Simulation summary

We ran LDA on SrCaAu2As2 [Imm2, No. 44] (remark: doubtful: it includes the strain energy of another functional's geometry) and found that its mixing energy relative to SrAuAs and CaAuAs in the P63/mmc structure is 8.948 meV/atom.